Calculated properties

1. the gas-phase abstraction Pt(CH3)3Cp + Cl → Pt(CH2)(CH3)2Cp + HCl: ωB97M-V on a saddle from the learned potential OrbMol-v2 (remark: not checked against measurements; DFT didn't confirm this saddle) saddle-point electronic energy relative to the reactant asymptote on the doublet potential energy surface -30.8 kJ mol⁻¹
2. gas-phase protolysis Ru(CH3)Cp(CO)2 + HCOOH → Ru(HCOO)Cp(CO)2 + CH4: r2SCAN-D4 on a saddle from the learned potential OrbMol-v2 (remark: not checked against measurements; DFT didn't confirm this saddle) saddle-point electronic energy relative to the reactant asymptote on the singlet PES (step 2 of 2) 101.7 kJ mol⁻¹
3. insertion channel of the gas-phase SiF2 + RuCl4 reaction leading to Ru(SiClF2)Cl3: PBE0-D3(BJ) on a saddle from the learned potential OrbMol-v2 (remark: not checked against measurements; DFT didn't confirm this saddle; a ground state's spin is unsure) electronic energy change from the separated reactants to the transition structure on the singlet potential energy surface -17.9 kJ mol⁻¹
4. gas-phase conversion of Cu(acac) to CuH(SiH3)(acac) by oxidative addition of SiH4, acac: acetylacetonate: PW6B95-D3(BJ) on a saddle from the learned potential OrbMol-v2 (remark: not checked against measurements; DFT didn't confirm this saddle) triplet-path energy of transition state 1 of 2 relative to the isolated reactants (electronic, no ZPE) 209.2 kJ mol⁻¹, triplet-path energy of transition state 2 of 2 relative to the isolated reactants (electronic, no ZPE) 260.7 kJ mol⁻¹
5. gas-phase protolysis Ni(EtCp)2 + HCl → Ni(EtCp)Cl + EtCpH, EtCpH: 1-ethylcyclopentadiene: PW6B95-D3(BJ) on a saddle from the learned potential OrbMol-v2 (remark: not checked against measurements; DFT didn't confirm this saddle) transition-state electronic energy relative to the separated reactants, triplet path 42.5 kJ mol⁻¹
6. gas-phase oxidative addition Ir(EtCp)(CO) + Si2H6 → Ir(EtCp)(SiH3)2(CO): PBE0-D3(BJ) on a saddle from the learned potential OrbMol-v2 (remark: not checked against measurements; DFT didn't confirm this saddle; strong spin-orbit coupling is left out) transition-state electronic energy relative to the separated reactants, triplet path -27.3 kJ mol⁻¹
7. gas-phase oxidative addition Rh(MeCp) + GeH4 → RhH(GeH3)(MeCp): ωB97M-V on a saddle from the learned potential OrbMol-v2 (remark: not checked against measurements; DFT didn't confirm this saddle) triplet-path energy of transition state 2 of 2 relative to the isolated reactants (electronic, no ZPE) -95.8 kJ mol⁻¹
8. gas-phase oxidative addition Ru(CH3)Cp(CO) + Cl2 → Ru(CH3)CpCl2(CO): PW6B95-D3(BJ) on a saddle from the learned potential OrbMol-v2 (remark: not checked against measurements; DFT didn't confirm this saddle) electronic energy change from the separated reactants to the transition structure on the singlet potential energy surface -95.2 kJ mol⁻¹
9. the gas-phase abstraction GeH4 + Br → GeH3 + HBr: PBE0-D3(BJ) on a saddle from the learned potential OrbMol-v2 (remark: not checked against measurements; DFT didn't confirm this saddle) saddle-point electronic energy relative to the reactant asymptote on the doublet potential energy surface -37.4 kJ mol⁻¹
10. gas-phase oxidative addition Rh(MeCp) + SiHCl3 → RhH(SiCl3)(MeCp): PBE0-D3(BJ) on a saddle from the learned potential OrbMol-v2 (remark: not checked against measurements; DFT didn't confirm this saddle) triplet-path energy of transition state 2 of 2 relative to the isolated reactants (electronic, no ZPE) -154.2 kJ mol⁻¹
11. gas-phase ligand exchange Rh(EtCp)(CO)2 + Al(CH3)3 → Rh(CH3)(CO)2 + Al(EtCp)(CH3)2: PW6B95-D3(BJ) on a saddle from the learned potential OrbMol-v2 (remark: not checked against measurements; DFT didn't confirm this saddle) saddle-point electronic energy relative to the reactant asymptote on the singlet PES (step 2 of 2) 24.8 kJ mol⁻¹
12. gas-phase formation of WH2Cl4 and SiH3Cl from WHCl5 and SiH4 via ligand exchange: PBE0-D3(BJ) on a saddle from the learned potential OrbMol-v2 (remark: not checked against measurements; DFT didn't confirm this saddle) electronic energy change from the separated reactants to the transition structure on the singlet potential energy surface 5.3 kJ mol⁻¹